DFT results

1. CsCl$_{3}$ (space group R$\bar{3}$m, #166): DFT (r2SCAN) electron effective mass m* 1.10 m_e
2. CuAuZnGeS$_{4}$ (space group I$\bar{4}$, #82): DFT (r2SCAN) electron effective mass m* 0.13 m_e
3. YGaSe3 (space group R3m): HLE16 electron effective mass m* 0.22 m_e
4. LaAuMgSb$_{2}$ (space group P3m1, #156): AM05 electron effective mass m* 0.90 m_e